Formula	Method	I-H distance in the transition state (breaking bond) [Å]	H-O distance in the transition state (forming bond) [Å]	Magnitude of the transition state's imaginary frequency (rigid slab) [cm-1]	Net Bader charge on the adsorbate in the transition state [e]	Zero-point correction to the forward barrier [eV]
the reaction HI* + O* → OH* + I* on Al/Cu-terminated η2-CuAl(001) (axes b < c < a)	rev-vdW-DF2	1.65	2.11	35	-1.61	-0.02